Simulation summary

In experiments on CuSbSe2 (Pnma), the band gap is 1.09 eV. When příbramite (CuSbSe2) in Pnma is calculated with HSE06+D3(BJ), the theoretical band gap E$_{g}$ is 1.25 eV.